DFT results

1. Ir Σ3(111) with substitutional C at the expanded GB site: r²SCAN (VASP, on a learned potential's structure, coarse mesh) segregation energy per defect -0.699 eV, boundary energy -1.59 J/m²
2. O–Si⁴⁺–O migration pathway of zinc around site 15 at the interface between Si(001) and SiO2 (model A, Si–O–Si angles of 140° and 139°): PET-MAD (a learned potential) formation energy relative to the atom in crystalline Si 1.51 eV, migration barrier 1.58 eV
3. B hopping along Si³⁺-NH(for O)-Si⁴⁺ at a thick rough Si(001)/SiO2 interface, model C (across 12: Si-O-Si 135°) with charge +1: PET-MAD (a learned potential) energy change in the hop -1.47 eV, migration barrier 0.768 eV
4. Ir Σ27(115) GB with P segregated to the large-volume substitutional site: PET-MAD (a learned potential) segregation energy per defect -1.19 eV, excess volume 0.796 Å
5. reaction in which Al(CH3) inserts into the bond between H3Si and OSiH3: MP2 (Psi4) binding energy of the complex 14.03 kJ/mol, insertion barrier 15.97 kJ/mol, reaction energy -175.67 kJ/mol
6. atomic oxygen on a Re monolayer on Ru/Re(0001) at a strain of +2%: the mean of r²SCAN and BEEF-vdW O adsorption energy at 1/4 ML -3.67 eV, O adsorption energy from 1/4 to 1/2 ML -3.57 eV, O adsorption energy from 1/2 to 1 ML -3.24 eV, change in work function at 1/4 ML 0.03 eV, upright O vibration at 1/4 ML 513 cm⁻¹, energy of swapping the top two layers under oxygen 0.077 eV/atom
7. Si migration pathway Si³⁺–O–Si⁴⁺ (across 12, θ(Si–O–Si) = 136°) in structure C of the Si(110)–SiO2 interface at strain ε = +3.2%: HSE06 (VASP, on relaxed structures, arrangements: 3) formation energy relative to the atom in crystalline Si 4.64 eV, energy change in the hop -0.357 eV
8. reaction in which SnHF inserts into the bond between H3Sn and NH2: CCSD(T) (PySCF, jul-cc-pV(D+d)Z) binding energy of the complex 115.97 kJ/mol, insertion barrier 0.69 kJ/mol, reaction energy -88.09 kJ/mol
9. P in a void of the film (site 3, with 4 Ti and 4 Si as neighbours) at a contact of amorphous Ti0.50Si0.50 on Si, sample 17: a tunnelling model on HSE06 + spin-orbit coupling log10 of the contact resistivity in Ω cm² -8.90
10. Si⁰→Si³⁺→O jump of copper in model E of the Si(111)/SiO2 interface (entry 33: Si-Si distance 2.43 Å, Si-O-Si angle 131°): PET-MAD (a learned potential) formation energy relative to the atom in crystalline Si 0.33 eV, migration barrier 1.84 eV
11. C hopping along O-Si⁴⁺-O at a Si(001)/SiO2 interface, model A (around 19: Si-O-Si 144° and 155°): PET-MAD (a learned potential) formation energy relative to the atom in crystalline Si 3.86 eV, energy change in the hop 0.342 eV
12. B hop along O-Si(IV)-O (thick rough SiO2/Si(001) interface, model C, around site 25, θ(Si-O-Si) = 136° and 142°, strain ε = -2.0%, charge q = +1): hybrid DFT (HSE06) energy change in the hop -0.537 eV, migration barrier 2.86 eV
13. O* on the Mo monolayer of Mo/Pt/Re(0001) with -2% applied strain: r²SCAN (our DFT code) (remark: may be unconverged) change in work function at 1/4 ML 0.05 eV
14. Se for Si in plane 2 (site 1, with 4 Si as neighbours) at a contact of amorphous Ti0.50Si0.50 on Si, sample 14: HSE06 + spin-orbit coupling segregation energy from the bulk -1.83 eV, shift of the electron barrier -0.0521 eV
15. In substituting for Si in plane 5 (site 1, 4 Si neighbors) at the a-Ni0.50Si0.50/Si interface, sample 4: r²SCAN (VASP, relaxed, k points: 4, spin orbit: False) segregation energy from the bulk -0.156 eV, shift of the electron barrier -0.0977 eV, volume added by the dopant 9.25 Å³
16. W Σ3(112) with substitutional B at one expanded GB site in a cell of 4 times the boundary area: PET-MAD (a learned potential) segregation energy per defect -0.0267 eV, excess volume 0.298 Å
17. atom of aluminum inserted among 1 Mo and 5 Si neighbours in a void of the amorphous Mo0.33Si0.67 contact film on Si (sample no. 3, site no. 2): HSE06 (VASP, unrelaxed) segregation energy from the bulk -0.253 eV, shift of the electron barrier -0.426 eV
18. decomposition of HF2Si–OCF3 by loss of COF2: OrbMol (a learned potential, on PBE0 structures) barrier 1.289 eV, reaction energy -0.134 eV
19. Ga for Ge in the film (site 24, with 7 Ti as neighbours) at a contact of amorphous Ti0.50(Si,Ge)0.50 on Si0.5Ge0.5, wide sample 6: r²SCAN (VASP, relaxed) segregation energy from the bulk -0.158 eV, shift of the electron barrier 0.0486 eV, volume added by the dopant 0.642 Å³
20. Σ5 (310) grain boundary in molybdenum with sulfur replacing the host atom at the spacious site: DFT (r2SCAN) segregation energy per defect -2.44 eV, boundary energy -0.653 J/m², excess volume 1.07 Å, specific resistance 1.244 fΩ m²
21. Sb for Si in plane 3 (site 1, with 4 Si as neighbours) at a contact of amorphous Ni0.50Si0.50 on Si, sample 3: r²SCAN (VASP, relaxed) segregation energy from the bulk -0.639 eV, shift of the electron barrier -0.801 eV, volume added by the dopant 8.27 Å³
22. atomic oxygen on a +1% strained Ag(111) surface: HSE06 (our DFT code, free layers: 2, k points: 12, layers: 4) O adsorption energy at 1/4 ML 0.115 eV, change in work function at 1/4 ML 1.35 eV
23. B for Ge in the film (site 5, with 5 Ti and 1 Ge as neighbours) at a contact of amorphous Ti0.50Ge0.50 on Ge, sample 1: PET-MAD (a learned potential, unrelaxed) segregation energy from the bulk 0.412 eV
24. oxygen on W(110), after 10 L of O2 at 450 K: kinetic Monte Carlo on PET-MAD (a learned potential) oxygen coverage 0.72 ML